Computed values

We ran r²SCAN on hexagonal ScMgIn in P63/mmc and found that its mean imaginary part of the interband dielectric function from 800 to 2500 nm is 30.
We ran r²SCAN on tetragonal Zr2Pd3Ag in P4mm and found that its mean imaginary part of the interband dielectric function from 800 to 2500 nm is 20.
When ZrRhPdGa in I-4m2 is calculated with r²SCAN, the mean imaginary part of the interband dielectric function from 800 to 2500 nm is 30.
We ran r²SCAN+rVV10 on tetragonal La2Bi2TeSe in P4mm and found that its mean imaginary part of the interband dielectric function from 800 to 2500 nm is 7.0.
We ran r²SCAN on orthorhombic Sc3HfPt2 in Pmc21 and found that its mean imaginary part of the interband dielectric function from 800 to 2500 nm is 27.
We ran r²SCAN on orthorhombic ordered Hf1.5Zr0.5Ge in Fmm2 and found that its mean imaginary part of the interband dielectric function from 800 to 2500 nm is 24.
We ran r²SCAN on orthorhombic Ca2Rh3Al9 in Cmcm and found that its mean imaginary part of the interband dielectric function from 800 to 2500 nm is 31.
When tetragonal Sc2CuAuC in P4/mmm is calculated with r²SCAN, the mean imaginary part of the interband dielectric function from 800 to 2500 nm is 14.